[PBEsol] Ca2N2S (C2/c, no. 15): incompressibility = 60 GPa